{"compound": "In1 Sb1 Sn3", "space_group": "C2/m, monoclinic", "system": "pair: In Sb", "method": "PET-MAD, in a cluster expansion on structures that the potential relaxed and DFT didn't", "cluster-expansion ordering energy based on a machine-learned interatomic potential [meV per atom]": 58}
{"compound": "F6 Mn2 V1", "space_group": "P3̄1m, trigonal", "system": "pair: Mn V", "method": "PET-OMATPES, in a cluster expansion on structures that the potential relaxed and DFT didn't", "cluster-expansion ordering energy based on a machine-learned interatomic potential [meV per atom]": -5}